Calculated properties

compound & functional & remark & minimum adsorbate–surface Nb–Si distance [Å] & nearest-neighbor distance from adsorbate Nb to surface Nb [Å] & minimum adsorbate–surface C–Si distance [Å] & minimum adsorbate–surface C–Nb distance [Å] & minimum adsorbate–surface O–Nb distance [Å] & longest Nb–C bond in the adsorbed species [Å] \\
\hline
Nb(CO)4 adsorbed on Si-terminated NbSi2(10-12) & rev-vdW-DF2 & the surface itself rearranges & 2.60 & 3.10 & 1.90 & 2.18 & 2.25 & 2.47 \\